With r2SCAN, we obtain for an O atom (bonded to 3 In and 1 Zn; 3.87 Å from the defect) at interstitial H (charge -1; as H on metal; nearest metals Zn at 1.7 Å, In at 1.8 Å, Zn at 2.8 Å, In at 2.8 Å and Ga at 2.9 Å) in amorphous InGaZnO4 (remark: such values missed their lab check; a learned potential made the glass; usually not the lowest form at this charge) a C_Q(¹⁷O) of 3.37 MHz and a quadrupolar asymmetry of 0.59.